* MgCdZn3Te5 in Imm2, (100) surface, 6.6 Å film: hybrid DFT (HSE06) calculated band-gap energy 2.38 eV